First-principles data

bare TiN(100), C atom (bonded to 3 H and N; one of 2 alike) of intact adsorbed SiH3(NMe2), coverage 0.86 per nm²
functional: PBEsol ΔSCF on r2SCAN+rVV10 geometries
remark: its lab check passed, but had no case like this; the hole is probably overscreened in this small cell
core-level C 1s binding energy (from the Fermi level, calibrated to one measured line): 286.53 eV